DFT results

We ran a mean-field microkinetic model on RPBE//rev-vdW-DF2 (worse than guessing on published processes) on thermal ALD of Mo on Mo(110) using MoBr4 and (CH3)3CNH2 (doses: 10 Pa for 2 s then 100 Pa for 10 s, with 5 s purges) (remark: this model missed its lab check; no growth of Mo; that may be false, as this functional puts deposition too far uphill) and found that its net Mo growth per cycle at 100 °C is 0.00 atoms/nm², its net Mo growth per cycle at 200 °C is 0.00 atoms/nm² and its net Mo growth per cycle at 300 °C is 0.00 atoms/nm².